Calculated properties

Task: estimate the r2SCAN+D3(BJ) result for a neutral I vacancy (V(I)) in a sheet of ordered ScSBr0.5I0.5 (cell size N_atoms = 36) (remark: doubtful).
Answer: work function 4.41 eV